Relaxed structures from a DFT study of C on Si's site near the interface of nitrided SiO2 on 4H-SiC(11-20)

They can include metastable forms and reference structures, such as a clean host or a free molecule. Learned potentials proposed many of the starting structures, and made any amorphous part.

A periodic cell (C69H4N12O60Si106, charge +2), relaxed in r2SCAN:
251
Lattice="10.6618 0 0 0 10.0772 0 0.2082 1.0451 27.3764" pbc="T T T"
Si 2.632 0.171 0.592
C 2.723 2.127 0.562
Si 0.947 2.874 0.63
Si 8.019 0.395 0.721
Si 9.949 5.38 0.675
Si 6.197 7.811 0.702
C 6.304 9.684 0.704
Si 6.267 2.847 0.776
Si 4.588 5.28 0.772
Si 0.935 7.841 0.764
N 7.852 2.144 0.915
N 0.873 4.636 0.856
N 6.211 4.599 0.901
N 4.626 7.031 0.913
N 10.012 7.131 0.911
N 1.006 9.601 0.861
C 0.042 2.121 2.137
C 8.935 4.66 2.126
C 3.617 9.652 2.131
Si 0.074 0.234 2.171
Si 5.375 0.257 2.196
C 5.347 2.139 2.248
Si 3.581 2.737 2.196
Si 8.912 2.77 2.172
C 3.583 4.634 2.222
Si 1.819 5.264 2.198
Si 7.165 5.276 2.194
C 1.874 7.146 2.222
C 7.204 7.163 2.155
Si 3.645 7.747 2.202
Si 8.977 7.795 2.177
C 8.962 9.693 2.164
Si 2.721 0.209 3.708
Si 8.068 0.24 3.73
C 2.696 2.107 3.732
Si 0.919 2.741 3.719
Si 9.822 5.27 3.721
Si 0.959 7.785 3.749
Si 6.297 7.789 3.726
C 0.939 9.675 3.747
C 6.286 9.68 3.734
C 8.065 2.14 3.755
Si 6.27 2.757 3.76
C 0.936 4.633 3.752
C 6.286 4.65 3.763
Si 4.493 5.263 3.758
C 4.517 7.164 3.771
C 9.832 7.171 3.758
Si 0.062 0.227 5.282
Si 5.394 0.228 5.27
C 0.053 2.12 5.283
C 5.383 2.122 5.296
Si 3.601 2.737 5.273
Si 8.94 2.748 5.287
C 3.606 4.627 5.296
C 8.941 4.637 5.276
Si 1.828 5.257 5.282
Si 7.165 5.269 5.287
C 1.842 7.155 5.293
C 7.175 7.164 5.283
Si 3.621 7.786 5.287
Si 8.944 7.792 5.277
C 3.614 9.673 5.272
C 8.945 9.676 5.286
C 2.72 2.117 6.831
C 8.051 2.121 6.836
Si 0.944 2.739 6.817
Si 6.272 2.746 6.823
C 0.945 4.627 6.831
C 6.278 4.635 6.833
Si 4.499 5.26 6.824
Si 9.834 5.258 6.811
C 4.506 7.157 6.836
C 9.84 7.154 6.829
Si 0.955 7.784 6.816
Si 6.278 7.788 6.807
C 0.949 9.669 6.836
C 6.277 9.673 6.821
Si 2.725 10.302 6.815
Si 8.053 10.307 6.814
Si 8.936 7.788 8.337
Si 5.388 10.307 8.347
C 5.386 2.122 8.368
C 10.719 2.111 8.372
Si 3.609 2.741 8.367
Si 8.942 2.735 8.366
C 3.614 4.63 8.373
C 8.944 4.623 8.357
Si 1.838 5.253 8.358
Si 7.169 5.261 8.355
C 1.849 7.15 8.355
C 7.171 7.157 8.354
Si 3.621 7.785 8.362
C 3.612 9.672 8.371
C 8.945 9.667 8.369
Si 0.063 10.297 8.371
C 2.722 2.115 9.931
C 8.046 2.11 9.92
Si 0.942 2.723 9.908
Si 6.27 2.748 9.894
C 0.95 4.613 9.908
C 6.283 4.637 9.905
Si 9.836 5.23 9.885
Si 4.506 5.259 9.898
C 9.863 7.131 9.872
C 4.516 7.158 9.913
Si 0.973 7.773 9.88
Si 6.29 7.79 9.88
C 0.951 9.657 9.936
C 6.277 9.674 9.893
Si 2.728 10.298 9.914
Si 8.052 10.304 9.893
C 5.395 2.149 11.445
C 8.926 4.587 11.43
Si 1.854 5.218 11.432
Si 7.164 5.261 11.43
C 1.877 7.131 11.399
C 7.201 7.164 11.42
Si 8.963 7.798 11.384
Si 5.392 10.328 11.411
C 10.713 2.094 11.459
Si 3.601 2.748 11.47
Si 8.926 2.697 11.466
C 3.643 4.641 11.454
Si 3.673 7.792 11.464
C 3.61 9.681 11.476
C 8.947 9.671 11.455
Si 10.727 10.283 11.48
C 10.067 7.046 12.673
Si 9.883 5.205 12.9
Si 6.363 7.845 12.948
Si 0.897 2.651 13.035
Si 6.267 2.766 13.007
C 0.96 4.563 12.999
C 6.304 4.684 13.039
Si 4.503 5.283 13.015
C 4.617 7.167 13.038
Si 1.065 7.791 12.981
C 6.277 9.703 12.95
Si 8.041 10.242 12.999
Si 2.723 10.322 13.035
C 2.679 2.119 13.066
C 8.034 2.086 13.079
C 0.948 9.646 13.102
N 2.075 7.103 14.212
N 10.545 1.896 14.346
N 5.239 2.15 14.281
N 3.498 4.622 14.322
N 7.53 7.278 14.251
N 8.949 9.293 14.326
Si 1.896 5.376 14.413
Si 5.364 10.465 14.402
Si 3.649 2.867 14.497
C 9.027 4.698 14.518
Si 7.307 5.417 14.462
Si 3.647 7.819 14.497
C 3.673 9.681 14.51
Si 9.006 2.745 14.564
Si 10.603 10.207 14.616
C 8.653 7.979 14.659
O 9.527 7.331 15.434
H 3.165 10.023 15.423
O 6.408 10.115 15.577
O 0.861 5.345 15.705
O 6.515 5.114 15.815
Si 9.925 5.663 15.829
H 8.405 2.34 15.853
O 4.242 7.294 15.902
O 3.154 2.522 16.017
O 0.394 9.813 16.127
O 4.192 4.691 17.08
Si 5.758 5.096 17.242
Si 6.395 10.03 17.178
O 9.449 5.436 17.339
Si 3.35 3.352 17.428
Si 4.624 7.608 17.45
O 5.115 9.139 17.579
O 7.774 9.359 17.615
O 6.373 1.432 17.761
O 5.823 6.591 17.836
Si 0.524 9.992 17.773
O 1.898 3.636 18.035
O 0.394 1.489 18.052
O 6.452 4.003 18.188
O 1.953 9.483 18.316
O 3.359 7.347 18.407
O 4.225 2.567 18.544
O 10.066 9.185 18.623
Si 5.84 2.6 18.721
Si 0.881 2.746 18.938
Si 9.818 5.168 18.917
Si 8.508 9.332 19.06
O 10.21 3.626 19.177
O 0.421 6.1 19.306
Si 2.741 8.506 19.358
O 7.853 8.093 19.848
O 8.578 5.575 19.871
O 8.252 10.66 19.949
O 4.005 9.231 20.041
O 6.328 2.399 20.222
O 1.655 2.289 20.272
O 1.786 7.921 20.521
Si 0.645 6.81 20.757
Si 8.409 6.915 20.796
Si 7.194 1.26 20.987
O 9.888 7.437 21.236
Si 4.54 9.814 21.45
O 6.117 10.212 21.451
O 3.674 1.076 21.654
Si 2.285 1.881 21.7
O 1.012 5.713 21.889
O 7.455 6.645 22.051
O 8.04 1.988 22.154
O 1.158 0.983 22.449
O 2.638 3.176 22.61
O 9.672 4.124 22.647
O 4.277 8.675 22.564
O 6.988 4.243 22.965
Si 8.313 3.304 23.07
Si 10.833 5.162 23.168
Si 6.817 5.821 23.309
O 5.282 6.348 23.541
Si 4.931 7.926 23.837
O 10.163 6.373 23.973
O 6.392 8.562 24.049
Si 1.012 10.854 24.048
Si 2.312 3.399 24.18
O 1.206 4.559 24.242
O 10.124 10.736 24.422
O 1.896 9.597 24.513
O 8.583 2.813 24.597
O 7.666 6.014 24.686
O 1.641 2.066 24.802
O 7.555 10.544 25.037
O 3.601 3.741 25.08
Si 9.085 6.677 25.116
O 4.007 8.239 25.142
O 8.888 8.279 25.054
Si 8.896 1.348 25.198
Si 7.43 8.952 25.194
Si 2.838 9.183 25.756
Si 4.044 3.988 26.607
O 9.529 6.131 26.58
O 6.903 8.398 26.617
O 3.385 10.496 26.612
O 9.186 1.314 26.788
O 5.594 3.466 26.831
H 0.403 3.607 26.779
O 4.11 5.615 26.845
O 1.884 8.372 26.789
H 5.978 11.075 27.186

A periodic cell (C69H4N12O60Si106, charge +1, net moment 1 μB), relaxed in HSE06:
251
Lattice="10.6618 0 0 0 10.0772 0 0.2082 1.0451 27.3764" pbc="T T T"
Si 2.631 0.165 0.619
C 2.723 2.123 0.586
Si 8.016 0.394 0.745
Si 0.95 2.871 0.659
Si 9.953 5.38 0.694
Si 6.199 7.806 0.728
C 6.305 9.679 0.724
Si 6.263 2.84 0.804
Si 4.592 5.272 0.8
Si 0.939 7.836 0.786
N 7.847 2.139 0.937
N 0.873 4.632 0.873
N 6.212 4.59 0.921
N 4.632 7.022 0.932
N 10.018 7.126 0.922
N 1.008 9.596 0.879
C 8.937 4.655 2.137
C 3.622 9.645 2.144
Si 0.077 0.227 2.19
Si 5.378 0.25 2.217
C 0.041 2.115 2.153
Si 3.583 2.731 2.218
Si 8.912 2.764 2.192
C 3.583 4.628 2.239
Si 1.82 5.26 2.216
Si 7.167 5.27 2.212
C 1.881 7.14 2.231
C 7.211 7.157 2.166
Si 3.651 7.738 2.222
Si 8.985 7.785 2.194
C 8.966 9.687 2.173
C 5.346 2.132 2.266
Si 2.723 0.202 3.721
Si 8.073 0.233 3.743
C 2.695 2.101 3.744
Si 0.921 2.736 3.734
Si 9.826 5.267 3.731
Si 6.304 7.782 3.74
C 6.291 9.674 3.744
C 8.066 2.135 3.767
Si 6.275 2.751 3.775
C 0.938 4.629 3.762
C 6.288 4.645 3.774
Si 4.499 5.259 3.772
C 4.524 7.159 3.78
C 9.838 7.167 3.76
Si 0.963 7.778 3.76
C 0.943 9.67 3.757
Si 0.065 0.222 5.292
Si 5.399 0.222 5.279
C 0.054 2.115 5.29
C 5.385 2.116 5.303
Si 3.604 2.732 5.283
Si 8.944 2.743 5.297
C 3.61 4.622 5.303
C 8.945 4.632 5.282
Si 1.834 5.255 5.29
Si 7.171 5.265 5.295
C 1.851 7.152 5.295
C 7.184 7.159 5.285
Si 3.627 7.779 5.296
Si 8.957 7.782 5.286
C 3.62 9.668 5.277
C 8.951 9.671 5.289
C 2.722 2.113 6.833
C 8.053 2.116 6.839
Si 0.947 2.735 6.822
Si 6.277 2.741 6.828
C 0.95 4.624 6.833
C 6.282 4.63 6.835
Si 4.505 5.257 6.829
Si 9.84 5.258 6.813
C 4.515 7.153 6.836
C 9.848 7.152 6.818
Si 0.961 7.775 6.819
Si 6.288 7.78 6.812
C 0.954 9.664 6.838
C 6.284 9.667 6.822
Si 2.728 10.297 6.818
Si 8.06 10.3 6.82
C 7.186 7.154 8.348
Si 8.96 7.774 8.337
Si 5.393 10.3 8.347
C 5.388 2.116 8.365
C 10.722 2.107 8.37
Si 3.612 2.737 8.368
Si 8.946 2.732 8.367
C 3.618 4.626 8.371
C 8.949 4.62 8.357
Si 1.843 5.253 8.358
Si 7.177 5.26 8.355
C 1.856 7.148 8.352
Si 3.628 7.777 8.362
C 3.617 9.667 8.368
C 8.953 9.662 8.365
Si 0.066 10.292 8.373
C 2.723 2.112 9.924
C 8.048 2.103 9.914
Si 0.943 2.724 9.904
Si 6.276 2.744 9.888
C 0.953 4.614 9.904
C 6.287 4.632 9.899
Si 9.838 5.24 9.884
Si 4.514 5.258 9.894
C 9.86 7.138 9.86
C 4.535 7.155 9.903
Si 0.978 7.763 9.878
Si 6.302 7.781 9.871
C 0.956 9.653 9.931
C 6.284 9.668 9.886
Si 2.729 10.293 9.908
Si 8.06 10.294 9.891
C 5.395 2.144 11.432
C 10.712 2.088 11.445
C 3.644 4.636 11.444
C 8.929 4.584 11.427
Si 1.856 5.227 11.427
Si 7.171 5.261 11.422
C 1.9 7.139 11.394
C 7.208 7.16 11.41
Si 3.673 7.78 11.44
Si 8.985 7.773 11.38
C 8.951 9.658 11.448
Si 5.394 10.322 11.399
Si 3.602 2.745 11.46
Si 8.928 2.696 11.455
C 3.615 9.676 11.461
Si 10.727 10.274 11.473
C 10.048 7.037 12.711
Si 9.88 5.212 12.899
Si 1.061 7.763 12.94
Si 6.366 7.836 12.928
C 6.28 9.697 12.938
C 2.675 2.111 13.049
Si 0.894 2.648 13.016
Si 6.268 2.762 12.988
C 0.952 4.556 12.986
C 6.303 4.679 13.028
Si 4.502 5.28 12.999
C 4.621 7.162 13.027
Si 8.046 10.232 12.983
Si 2.717 10.312 13.012
C 8.031 2.079 13.064
C 0.947 9.631 13.088
N 2.074 7.098 14.195
N 7.528 7.277 14.238
N 10.539 1.886 14.322
N 5.233 2.145 14.259
N 3.494 4.618 14.304
N 8.941 9.284 14.32
Si 1.89 5.377 14.386
Si 7.31 5.42 14.443
Si 5.356 10.462 14.375
Si 9.004 2.739 14.544
Si 3.646 2.866 14.469
C 9.02 4.685 14.512
Si 3.636 7.814 14.472
C 3.669 9.677 14.486
C 8.644 7.973 14.646
Si 10.595 10.198 14.589
O 9.497 7.328 15.435
H 3.161 10.022 15.395
O 6.38 10.12 15.573
O 0.853 5.347 15.681
H 8.413 2.313 15.83
O 6.508 5.136 15.798
Si 9.92 5.666 15.802
O 4.218 7.313 15.897
O 3.161 2.529 15.999
O 0.378 9.833 16.118
O 4.186 4.7 17.065
Si 5.75 5.111 17.215
Si 6.37 10.038 17.167
O 9.472 5.45 17.328
Si 3.352 3.358 17.401
Si 4.608 7.618 17.436
O 5.097 9.148 17.583
O 7.741 9.365 17.624
O 6.367 1.438 17.754
O 5.804 6.6 17.821
Si 0.511 9.999 17.756
O 1.908 3.632 18.031
O 0.411 1.49 18.069
O 6.445 4.018 18.161
O 1.924 9.463 18.313
O 3.36 7.354 18.415
O 4.226 2.579 18.521
O 10.041 9.212 18.607
Si 5.838 2.618 18.695
Si 0.89 2.755 18.939
Si 9.829 5.177 18.897
Si 8.49 9.349 19.054
O 10.219 3.637 19.163
O 0.43 6.097 19.316
Si 2.727 8.507 19.356
O 8.589 5.59 19.851
O 7.858 8.107 19.854
O 3.975 9.252 20.046
O 8.236 10.671 19.95
O 6.325 2.425 20.199
O 1.648 2.321 20.291
O 1.785 7.915 20.526
Si 0.644 6.807 20.762
Si 8.413 6.919 20.784
Si 7.179 1.287 20.973
O 9.888 7.434 21.235
Si 4.525 9.833 21.446
O 6.096 10.247 21.437
O 3.656 1.087 21.664
Si 2.276 1.903 21.714
O 1.002 5.718 21.902
O 7.458 6.642 22.037
O 8.022 2.018 22.139
O 1.15 1.008 22.464
O 2.648 3.185 22.63
O 4.288 8.692 22.561
O 9.661 4.139 22.674
O 6.98 4.261 22.973
Si 8.299 3.317 23.075
Si 10.827 5.173 23.185
Si 6.82 5.841 23.307
O 5.287 6.371 23.535
Si 4.928 7.945 23.84
O 10.17 6.384 23.995
O 6.388 8.57 24.066
Si 1.004 10.873 24.062
Si 2.316 3.411 24.198
O 1.208 4.567 24.246
O 10.117 10.759 24.434
O 1.883 9.617 24.529
O 8.556 2.809 24.594
O 7.674 6.031 24.678
O 1.636 2.083 24.81
O 7.55 10.543 25.045
O 3.595 3.749 25.108
Si 9.088 6.686 25.135
O 3.989 8.259 25.13
O 8.882 8.284 25.07
Si 8.882 1.355 25.211
Si 7.424 8.954 25.215
Si 2.827 9.197 25.77
Si 4.043 3.987 26.639
O 9.531 6.137 26.593
O 6.897 8.405 26.633
O 3.376 10.502 26.626
O 9.168 1.329 26.795
H 0.416 3.607 26.802
O 1.879 8.382 26.798
O 5.591 3.464 26.855
O 4.115 5.611 26.871
H 5.975 11.071 27.211

A periodic cell (C69H4N12O60Si106, charge +1, net moment 1 μB), relaxed in HSE06:
251
Lattice="10.6618 0 0 0 10.0772 0 0.2082 1.0451 27.3764" pbc="T T T"
Si 2.63 0.171 0.617
C 2.721 2.131 0.584
Si 8.012 0.404 0.74
Si 0.948 2.882 0.656
Si 9.951 5.388 0.693
Si 6.197 7.816 0.728
C 6.301 9.69 0.721
Si 6.261 2.852 0.802
Si 4.589 5.283 0.799
Si 0.937 7.844 0.789
N 7.845 2.15 0.933
N 0.872 4.642 0.873
N 6.208 4.602 0.92
N 4.629 7.033 0.933
N 10.015 7.135 0.924
N 1.005 9.604 0.876
C 0.037 2.126 2.149
C 8.932 4.667 2.136
C 3.618 9.656 2.144
Si 0.073 0.237 2.186
Si 5.374 0.262 2.213
Si 3.579 2.742 2.215
Si 8.908 2.776 2.188
C 3.579 4.639 2.238
Si 1.816 5.272 2.216
Si 7.163 5.282 2.211
C 1.876 7.152 2.237
C 7.207 7.169 2.168
Si 3.647 7.75 2.223
Si 8.981 7.797 2.195
C 8.962 9.699 2.171
C 5.342 2.143 2.263
Si 2.717 0.215 3.719
Si 8.067 0.246 3.74
C 2.689 2.114 3.74
Si 0.915 2.749 3.73
Si 9.821 5.281 3.73
Si 6.298 7.795 3.739
C 6.286 9.687 3.741
C 8.061 2.148 3.762
Si 6.269 2.764 3.77
C 0.932 4.642 3.761
C 6.283 4.658 3.772
Si 4.493 5.272 3.77
C 4.518 7.172 3.782
C 9.831 7.181 3.765
Si 0.957 7.791 3.764
C 0.937 9.684 3.756
Si 0.058 0.236 5.289
Si 5.392 0.236 5.274
C 0.047 2.13 5.285
C 5.377 2.13 5.296
Si 3.597 2.747 5.277
Si 8.937 2.758 5.291
C 3.602 4.637 5.3
C 8.937 4.648 5.28
Si 1.826 5.27 5.289
Si 7.164 5.28 5.293
C 1.841 7.167 5.302
C 7.176 7.173 5.284
Si 3.618 7.794 5.298
Si 8.948 7.797 5.292
C 3.612 9.682 5.275
C 8.944 9.685 5.287
C 2.713 2.128 6.826
C 8.045 2.132 6.83
Si 0.939 2.753 6.816
Si 6.268 2.756 6.819
C 0.94 4.642 6.83
C 6.272 4.645 6.83
Si 4.495 5.273 6.825
Si 9.83 5.276 6.812
C 4.503 7.169 6.84
C 9.836 7.169 6.834
Si 0.949 7.793 6.827
Si 6.278 7.795 6.809
C 0.946 9.681 6.836
C 6.276 9.682 6.818
Si 2.72 10.313 6.815
Si 8.052 10.316 6.816
C 7.169 7.168 8.347
Si 5.383 10.316 8.341
C 5.377 2.131 8.352
C 10.712 2.128 8.361
Si 3.602 2.754 8.358
Si 8.937 2.752 8.355
C 3.605 4.643 8.364
C 8.938 4.643 8.356
Si 1.831 5.274 8.354
Si 7.163 5.276 8.351
C 1.837 7.168 8.368
Si 3.61 7.795 8.365
Si 8.945 7.792 8.356
C 3.608 9.684 8.364
C 8.945 9.679 8.362
Si 10.721 10.313 8.37
C 2.712 2.13 9.912
C 8.041 2.126 9.895
Si 0.935 2.747 9.894
Si 6.263 2.752 9.874
C 0.941 4.639 9.895
C 6.27 4.641 9.891
Si 4.495 5.275 9.888
Si 9.831 5.27 9.879
C 4.497 7.172 9.914
C 9.845 7.164 9.905
Si 0.958 7.795 9.898
Si 6.272 7.796 9.861
C 0.949 9.682 9.928
C 6.275 9.681 9.877
Si 2.724 10.311 9.903
Si 8.051 10.312 9.882
C 5.379 2.136 11.408
C 10.706 2.126 11.44
Si 8.92 2.737 11.427
Si 3.594 2.759 11.444
C 8.921 4.633 11.419
C 3.62 4.657 11.432
Si 1.836 5.27 11.414
Si 7.146 5.271 11.413
C 7.176 7.166 11.377
Si 8.939 7.791 11.405
C 8.954 9.674 11.434
Si 5.394 10.311 11.402
C 1.821 7.176 11.452
Si 3.632 7.793 11.463
C 3.608 9.686 11.46
Si 10.726 10.305 11.472
Si 6.244 2.758 12.948
Si 9.839 5.188 12.928
Si 6.384 7.789 12.928
C 6.312 9.678 12.941
C 2.678 2.139 13.029
C 8.01 2.141 12.982
Si 0.913 2.727 12.992
C 0.941 4.632 12.958
C 6.262 4.647 12.999
Si 4.483 5.283 12.988
C 4.604 7.164 13.036
C 9.787 7.165 13.024
Si 0.977 7.785 13.029
Si 2.716 10.331 13.004
Si 8.059 10.344 12.952
C 0.939 9.67 13.089
N 5.237 2.13 14.237
N 7.552 7.028 14.151
N 2.034 7.099 14.248
C 8.914 7.205 14.202
N 9.067 9.757 14.244
N 10.643 2.057 14.332
N 3.494 4.615 14.297
Si 1.898 5.365 14.394
Si 5.369 10.447 14.365
Si 9.01 2.683 14.485
Si 3.655 2.862 14.462
C 8.993 4.555 14.512
Si 7.25 5.264 14.456
Si 3.616 7.82 14.484
C 3.666 9.684 14.477
Si 10.653 10.393 14.584
O 9.48 6.981 15.371
H 3.168 10.039 15.389
O 6.391 10.098 15.559
H 8.435 2.143 15.736
O 0.903 5.157 15.694
O 6.454 4.964 15.806
Si 9.963 5.406 15.843
O 4.21 7.321 15.903
O 3.168 2.521 15.989
O 0.438 9.931 16.097
O 4.156 4.685 17.108
Si 5.728 5.062 17.238
Si 6.404 10.026 17.153
Si 3.342 3.323 17.409
O 9.524 5.212 17.367
Si 4.638 7.609 17.435
O 5.14 9.132 17.594
O 7.777 9.363 17.605
O 6.395 1.435 17.727
Si 0.535 9.995 17.739
O 5.833 6.573 17.774
O 0.398 1.463 18.136
O 1.903 3.584 18.055
O 6.414 4.003 18.227
O 1.952 9.445 18.282
O 3.412 7.35 18.443
O 4.225 2.518 18.504
O 10.073 9.167 18.568
Si 5.833 2.572 18.701
Si 0.93 2.702 19.005
Si 9.862 5.09 18.959
Si 8.525 9.312 19.03
O 10.282 3.583 19.336
O 0.436 6.072 19.313
Si 2.746 8.51 19.351
O 7.884 8.058 19.81
O 8.606 5.541 19.871
O 8.269 10.619 19.953
O 3.965 9.287 20.058
O 6.316 2.342 20.199
O 1.759 2.243 20.301
O 1.79 7.91 20.507
Si 0.656 6.798 20.752
Si 8.425 6.891 20.773
Si 7.205 1.231 20.972
O 9.896 7.418 21.227
Si 4.556 9.8 21.469
O 6.136 10.181 21.451
O 3.723 1.062 21.768
Si 2.336 1.866 21.752
O 1.017 5.715 21.899
O 7.462 6.635 22.028
O 8.042 1.995 22.123
O 1.18 0.99 22.48
O 2.67 3.176 22.643
O 4.302 8.631 22.551
O 9.674 4.13 22.664
O 6.996 4.244 22.951
Si 8.314 3.299 23.055
Si 0.175 5.166 23.176
Si 6.835 5.821 23.297
O 5.301 6.34 23.548
Si 4.935 7.912 23.848
O 10.182 6.378 23.989
O 6.389 8.551 24.074
Si 1.017 10.863 24.076
Si 2.322 3.405 24.205
O 1.211 4.556 24.242
O 10.129 10.749 24.441
O 1.892 9.605 24.542
O 8.565 2.797 24.578
O 7.691 6.01 24.667
O 1.647 2.076 24.822
O 7.558 10.533 25.036
O 3.598 3.755 25.112
Si 9.098 6.676 25.127
O 3.995 8.244 25.136
O 8.884 8.273 25.066
Si 8.887 1.348 25.205
Si 7.429 8.945 25.215
Si 2.838 9.186 25.779
Si 4.043 3.996 26.64
O 9.537 6.138 26.591
O 6.904 8.409 26.639
O 3.383 10.497 26.631
O 9.162 1.334 26.791
H 0.415 3.619 26.798
O 1.886 8.379 26.81
O 5.591 3.474 26.854
O 4.113 5.62 26.871
H 5.971 11.08 27.206
